First-principles data

KH₂I (Pmmn); optB88-vdW; directional harmonic mean hole mass ⟨1/m_h*⟩⁻¹: 1.390 m₀